Computed values

- Ag3RuO4 (P-1): r²SCAN distance to the next valence band of its spin 0.03 eV
- palladium boride (Pd6B) (Fddd): r²SCAN field gradient Vzz (B) -0.07 ×10²¹ V/m², field gradient's asymmetry (B) 0.28, quadrupole coupling size (B) 0.068 MHz, highest NQR line (B) 0.034 MHz
- La-Pt-Al compound LaPtAl (Pbcm): r²SCAN states at the Fermi level per eV per atom of its element (La 5d) 0.91, states at the Fermi level per eV per atom of its element (La 4f) 0.10, states at the Fermi level per eV per atom of its element (Pt 5d) 0.20, states at the Fermi level per eV per atom of its element (Al 3p) 0.35
- NaAg2PO4 (I-42m): r2SCAN shifted to the HSE06 gap refractive index at long wavelengths 1.82, electronic permittivity 3.31, refractive index at 589 nm 1.85, birefringence at long wavelengths 0.030, birefringence at 589 nm 0.029, onset of direct absorption at 1 per μm 3.56 eV
- RaTiAs2O8 (C2/m): r²SCAN electrons per atom (filled shells, O 2p) 5.0, band centre from the valence band top (filled shells, O 2p) -2.10 eV
- Li2FeHP2O8 (P21): r2SCAN+U distance to the next valence band of its spin 0.06 eV
- zinc manganese tungsten oxide (Zn2MnWO6) (P21/c): r2SCAN+U nearest neighbours (W–O) 1.90 Å, nearest neighbours (Zn–O) 1.97 Å, nearest neighbours (Mn–O) 2.06 Å
- Sc3AuC (Imma): r²SCAN volume 17.9 Å³ per atom
- NiRh3 (P4/mmm): r²SCAN permittivity at 633 nm (ε1) -31, permittivity at 633 nm (ε2) 31
- Hf-Pd-Ga compound Hf2Pd2Ga3 (C2/m): r²SCAN mean Bader basin volume (Hf) 14.9 Å³, mean Bader basin volume (Pd) 19.3 Å³, mean Bader basin volume (Ga) 16.1 Å³
- platinum palladium germanide (Pt2PdGe) (Fmmm): r²SCAN interband ε2 (3 eV) 18, interband ε2 (5 eV) 7.9
- CeLiCs2At6 (Fm-3m): r2SCAN+rVV10 nearest neighbours (Li–At) 3.00 Å, nearest neighbours (Ce–At) 3.18 Å, nearest neighbours (Cs–At) 4.37 Å
- Ba2AlF7 (C2/c): r²SCAN electrons per atom (filled shells, Ba 5p) 5.9, band centre from the valence band top (filled shells, Ba 5p) -8.45 eV, electrons per atom (filled shells, Al 3p) 0.5, band centre from the valence band top (filled shells, Al 3p) -2.99 eV, electrons per atom (filled shells, F 2p) 5.8, band centre from the valence band top (filled shells, F 2p) -1.49 eV
- Ba3Se2S (Immm): HSE06 calculated least direct gap 3.07 eV, calculated band gap with spin-orbit coupling 2.74 eV, calculated least direct gap with spin-orbit coupling 2.93 eV
- silver cadmium gallium fluoride (Ag2CdGaF8) (P2/m): r²SCAN mean Bader basin volume (Ag) 17.1 Å³, mean Bader basin volume (Cd) 15.5 Å³, mean Bader basin volume (Ga) 6.6 Å³, mean Bader basin volume (F) 14.4 Å³
- ordered Sr1.5Ca0.5Ni (C2/m): r2SCAN+rVV10 volume 34.3 Å³ per atom
- BaIr3Sn2 (P6/mmm): r²SCAN calculated band gap with spin-orbit coupling 0.00 eV
- C24H14F12N4O8Rh2 (P-1): r2SCAN+rVV10 density 2.10 g/cm³
- lanthanum cobalt palladium oxide (La2CoPdO6) (R-3): r2SCAN+U bulk modulus 168 GPa
- Ni5Ga2Si (I4/mmm): r²SCAN elastic constant (C11) 281 GPa, elastic constant (C12) 135 GPa, elastic constant (C13) 184 GPa, elastic constant (C33) 240 GPa, elastic constant (C44) 109 GPa, elastic constant (C66) 99.7 GPa
- rubidium lithium vanadium sulfide (Rb2LiVS4) (Fddd): r2SCAN+rVV10 electron mass (along a) 1.1 m_e, electron mass (along c) 2.2 m_e, electron mass (along b) 3.3 m_e
- Pd4Ca2GeSi (P-3m1): r²SCAN interband ε2 (3 eV) 5.5, interband ε2 (5 eV) 5.7
- Y-Pd-Au compound YPd2Au (P4/mmm): r²SCAN elastic constant (C11) 188 GPa, elastic constant (C12) 120 GPa, elastic constant (C13) 101 GPa, elastic constant (C33) 200 GPa, elastic constant (C44) 48.7 GPa, elastic constant (C66) 75.0 GPa
- silver beryllium fluoride (Ag3BeF5) (I4/mcm): r²SCAN electron density of states mass 0.46 m_e, effective density of conduction states at 300 K 7.9e+18 per cm³, distance to the next conduction band 3.52 eV, hole mass 2.9 m_e, hole density of states mass 9.4 m_e, effective density of valence states at 300 K 7.2e+20 per cm³